intermetallic Ir$_2$Cu [I4/mcm], (101) facet, film thickness 3.5 Å | GGA-PBEsol | surface energy 1.68 J/m²
intermetallic BaAg$_2$Ga [R$\bar{3}$m], (11$\bar{2}$0) facet, film thickness 9.1 Å | MACE-MPA-0 (machine-learned potential) | surface energy 0.58 J/m²
lithium molybdenum carbide LiMoC$_2$ [R$\bar{3}$m], (11$\bar{2}$0) facet, film thickness 7.7 Å | GGA-PBEsol | surface energy 0.75 J/m²
copper aluminum indium oxide Cu$_3$AlIn$_2$O$_6$ [C2/m], (010) facet, film thickness 9.5 Å | GGA-PBEsol | surface energy 1.09 J/m²
Ag2PdSn [P21/m], (010) surface, 9.4 Å film | GGA-PBEsol | surface energy 0.94 J/m²
Lu2Pd2In [P4/mbm], (100) surface, 3.8 Å film | PET-OMat-S (machine-learned potential) | surface energy 1.19 J/m²
Ag2BrI [R3m], (11-20) surface, 8.9 Å film | GGA-PBEsol | surface energy 0.07 J/m²
CdZn3O4 [P3m1], (11-20) surface, 8.4 Å film | GGA-PBE | surface energy 0.70 J/m²
V$_3$CN$_2$ [P$\bar{3}$m1], (10$\bar{1}$0) facet, film thickness 10.1 Å | GGA-PBE | surface energy 2.07 J/m²
intermetallic ScZrGa$_2$ [Pmmm], (110) facet, film thickness 9.6 Å | GGA-PBEsol | surface energy 1.44 J/m²
ordered Na$_2$S$_{0.5}$Se$_{0.5}$ [P4/mmm], (101) facet, film thickness 7.7 Å | r²SCAN | surface energy 0.28 J/m²
MoOS [F-43m], (110) surface, 5.9 Å film | GGA-PBE | surface energy 0.39 J/m²
BiCuOTe [P4/nmm], (100) facet, film thickness 6.0 Å | r2SCAN+rVV10 (remark: doubtful: it includes the strain energy of another functional's geometry) | surface energy 0.64 J/m²
monoclinic CuF$_2$, (001) facet, film thickness 4.7 Å | r²SCAN (remark: doubtful: it includes the strain energy of another functional's geometry) | surface energy 0.84 J/m²
titanium gallium antimonide TiGaSb [Fdd2], (100) facet, film thickness 4.0 Å | MACE-MPA-0 (machine-learned potential) | surface energy 0.98 J/m²
indium gallium nitride In$_2$GaN$_3$ [Cmc2$_1$], (100) facet, film thickness 15.6 Å | GGA-PBE | surface energy 1.38 J/m²
corundum-type Ti$_2$O$_3$, (10$\bar{1}$1) facet, film thickness 8.3 Å | GGA-PBEsol | surface energy 1.79 J/m²
platinum germanide PtGe$_2$ [Pnnm], (100) facet, film thickness 8.6 Å | PET-OMAD-S (machine-learned potential) | surface energy 1.60 J/m²
ZnHg$_2$SSe$_2$ [Cm], (010) facet, film thickness 8.5 Å | PBEsol+U (remark: doubtful: it includes the strain energy of another functional's geometry) | surface energy 0.26 J/m²
ordered Hf$_{0.25}$Ti$_{0.75}$ [Imm2], (100) facet, film thickness 9.0 Å | RPBE (remark: doubtful: it includes the strain energy of another functional's geometry) | surface energy 1.65 J/m²
Cu3Al [P21/m], (010) surface, 8.1 Å film | GGA-PBEsol | surface energy 1.74 J/m²
KNaTe [Pnma], (001) surface, 18.5 Å film | MACE-MPA-0 (machine-learned potential) | surface energy 0.29 J/m²
NiCoGeSi [Pmn2$_1$], (010) facet, film thickness 5.3 Å | PW91 (remark: doubtful: it includes the strain energy of another functional's geometry) | surface energy 1.91 J/m²
ordered Zr$_{0.5}$Ti$_{0.5}$O$_2$ [Pc], (010) facet, film thickness 5.0 Å | WC (remark: doubtful: it includes the strain energy of another functional's geometry) | surface energy 0.88 J/m²